DFT results

Within GGA-PBEsol, the V_Rh⁰ defect (14-fold site) in hexagonal TaRh₂ [P6₃/mmc, hexagonal] (36-atom cell, Rh-rich) is found to have a formation energy of 2.33 eV.
The (001) surface plane of tetragonal Ba₂CuO₄ [I4/mmm, tetragonal] (12.8 Å film) was studied in WC, where its electronic DOS in a window of about ±0.2 eV centered on the Fermi energy equals 0.761 states/eV per atom.
Within MACE-MPA-0 (machine-learned potential), orthorhombic Hf₂Al₅Ga [C222, orthorhombic] is found to have an E_f of -0.39 eV per atom.
Within HISS, tetragonal BaH₅O₃Br [P4/nmm, tetragonal] is found to have a theoretical widest DOS gap near the Fermi level EF of 6.822 eV and a theoretical HOMO-LUMO energy gap ΔEHL of 6.822 eV.
Within GW (G0W0@PBEsol), triclinic Au₄SiGeO₆ [P1, triclinic] is found to have a photon energy at which the absorption coefficient reaches 10 μm⁻¹ of 3.756 eV, a 589 nm reflectivity of 16.11 %, an index of refraction at 589 nm of 2.341, an extinction coefficient at 589 nm of 0.009, an index of refraction at 193 nm of 1.976 and an extinction coefficient at 193 nm of 1.076.
The (11-20) surface of CdIn4Sb4S [R3m] (4.5 Å film) was studied in GGA-PBEsol, where its surface energy equals 0.33 J/m².
Ba2SnBi2 [Immm] was studied in r²SCAN, where its average volume per atom equals 38.5 A^3/atom.
The (100) surface plane of orthorhombic In₄PAs₃ [Pmn2₁, orthorhombic] (10.7 Å film) was studied in HSE, where its surface energy equals 0.59 J/m².
Ca3Au3PSb2 [P-62m] was studied in PET-OMat-S (machine-learned potential), where its GH equals 21.60 GPa, its VRH Young's modulus equals 57.91 GPa, its single-crystal elastic constant C11 equals 100.3 GPa, its single-crystal elastic constant C12 equals 49.64 GPa, its single-crystal elastic constant C13 equals 42.49 GPa and its single-crystal elastic constant C33 equals 80.10 GPa.
rhombohedral MgNiO₃ [R3̄, rhombohedral] was studied in HSE, where its theoretical band gap equals 3.21 eV.
Within r2SCAN+D3(BJ), the (110) surface plane of monoclinic Sr₂Zr₃O₈ [C2/m, monoclinic] (5.6 Å film) is found to have an ionization energy of 5.70 eV.
The (101) surface plane of tetragonal Ca₃La₄ [I4/mmm, tetragonal] (3.7 Å film) was studied in HSE (remark: doubtful: the cells may differ in a second way, such as a distortion that only some of them made, so their differences needn't come from the stated change), where its work function equals 2.85 eV.
Within r2SCAN+SOC, Ca2GaAl2 [C2/m] (remark: doubtful: it includes the strain energy of another functional's geometry) is found to have an E_f of -0.39 eV per atom.
rhombohedral Sc₄Ir₃Ag [R3̄m, rhombohedral] was studied in r²SCAN, where its E_f equals -0.93 eV per atom.
hexagonal Y₂PTe [P6₃/mmc, hexagonal] was studied in OFR2, where its electronic DOS in a window of about ±0.4 eV centered on the Fermi energy equals 0.388 states/eV per atom.
A (110)-oriented film of ScAu (about 14 Å thick, with Ti for the outermost Sc) was studied in GGA-PBEsol, where its magnetization M equals 0.31 Bohr magnetons per atom.
Within optB88-vdW, the Pb_Si defect (4-fold site) in tetragonal Sr₂MgPd₄Si₃ [P4̄m2, tetragonal] (1 in 12) is found to have an electronic DOS in a window of about ±0.4 eV centered on the Fermi energy of 0.512 states/eV per atom.
Within r2SCAN+rVV10, the (010) surface of Ir2NiCu2Al5 [Amm2] (4.2 Å film) is found to have an electronic DOS in a window of about ±0.2 eV centered on the Fermi energy of 0.465 states/eV per atom.
Within EAM (force field), tetragonal Pt₂Ag₃ [I4/mmm, tetragonal] (remark: without LO-TO splitting) is found to have a top zone-centre optical mode of 183 cm^-1.
The Pt_Ga defect (3-fold site) in tetragonal iron trigallide (FeGa₃) [P4₂/mnm, tetragonal] (8.33% Pt) was studied in r²SCAN, where its a equals 6.104 Å, its c-axis lattice parameter equals 6.803 Å, its mean dopant–neighbour distance over the 3 closest atoms equals 2.598 Å and its volume change per atom equals 1.781 %.
The Ta_W⁰ defect (next to 6 Se) in trigonal TaW₃S₃Se₅ [P3m1, trigonal] (36-atom cell, from the pure elements) was studied in r2SCAN+D3(BJ), where its formation energy equals -0.72 eV.
The (100) surface plane of monoclinic MnBiS₂Br [C2/m, monoclinic] (6.2 Å film) was studied in GGA-PBEsol (remark: not the ground state), where its work function equals 3.84 eV.
Within OFR2, a (001)-oriented film of HfZr₂Rh₃ (about 15 Å thick (on the ordered crystal's own axes)) is found to have an electronic DOS in a window of about ±0.2 eV centered on the Fermi energy of 0.520 states/eV per atom.
Within GGA-PBEsol, the V_Te⁰ defect (site 2 of 4) in monoclinic Cd₆SSeTe₄ [Cm, monoclinic] (24-atom cell) is found to have an average outward relaxation of the first-neighbor shell around the defect of -0.321 Å and a maximum host-atom displacement Δr_max of 0.783 Å.